{"formula": "BaMgPdZn", "sg": "R3m", "xc": "HSE06", "mean density of states in a window of roughly ±0.4 eV centred on EF [states/eV per atom]": 0.473}
{"formula": "fluorite-type platinum dialuminide", "case": "Ti substituting for Pt, 1 of 8 replaced", "xc": "HISS", "mean density of states in a window of roughly ±0.4 eV centred on EF [states/eV per atom]": 0.357}